{"formula": "In0.5Ga0.5As/In0.25Al0.75As on InP(001)", "xc": "HSE06 + SOC", "conduction band offset of In0.25Al0.75As with respect to In0.5Ga0.5As [eV]": 0.780, "valence band offset of In0.5Ga0.5As with respect to In0.25Al0.75As [eV]": 0.322, "calculated bandgap of In0.5Ga0.5As [eV]": 0.652, "calculated bandgap of In0.25Al0.75As [eV]": 1.75}
{"formula": "RbHoSe2(0001) with a SrCl2(111) overlayer", "xc": "r2SCAN+rVV10 with HSE06 band edges", "remark": "4f levels left out", "valence band offset of SrCl2 with respect to RbHoSe2 [eV]": -6.04, "conduction band offset of SrCl2 with respect to RbHoSe2 [eV]": -1.96}
{"formula": "Sb2S3(100) covered by BaWO4(001)", "xc": "r2SCAN+rVV10", "interface separation energy [J m-2]": 0.277, "minimum atom–atom distance between film and substrate [Å]": 2.75, "interface dipole [eV]": -0.103}
{"formula": "hexagonal BN(0001) with a hexagonal MoTe2(0001) overlayer", "xc": "r2SCAN+rVV10 with HSE06 band edges", "valence band offset of MoTe2 with respect to BN [eV]": 1.86, "conduction band offset of MoTe2 with respect to BN [eV]": -2.45}
{"formula": "LiBaN", "sg": "P6_3/mmc, #194", "xc": "r²SCAN", "cell volume per atom [Å3/atom]": 17.0}
{"formula": "Ru on ZnS(001)", "xc": "r²SCAN", "specific interfacial energy [J m-2]": 1.91}
{"formula": "HfTa4N3", "sg": "R-3m, #166", "xc": "r²SCAN", "ρ [g/cm^3]": 15.16, "decomposition energy (negative if stable) [meV per atom]": 114, "cohesive energy (E_coh) [eV/atom]": 7.71, "DOS at the Fermi level [per eV per atom]": 0.48}
{"formula": "I41md NbP(001) on Fd-3m Ge(110), fit 2", "xc": "r2SCAN+rVV10 with HSE06 band edges", "remark": "this method failed a lab check: a barrier's change between two metals on one substrate", "electron Schottky barrier [eV]": 0.792, "hole Schottky barrier [eV]": -0.121}
{"formula": "Ba6Y2Ti4O17", "sg": "P6_3/mmc, #194", "xc": "G0W0 with spin-orbit coupling", "calculated band gap [eV]": 4.86}
{"formula": "hexagonal NbN(10-12) on CaS(100), lattice match 2", "xc": "r2SCAN+rVV10 with HSE06 band edges", "remark": "this method failed a lab check: a barrier's change between two metals on one substrate", "electron Schottky barrier [eV]": 0.761, "hole Schottky barrier [eV]": 2.63}
{"formula": "RhPtBe4", "sg": "F222, #22", "xc": "revTPSS", "magnetization M [μB/atom]": 0.00}
{"formula": "P63/mcm Hf5Ge3(0001) on P-3m1 La2O3(0001)", "xc": "r2SCAN+rVV10", "remark": "this method failed a lab check: work of separation", "interface separation energy [J m-2]": 1.81}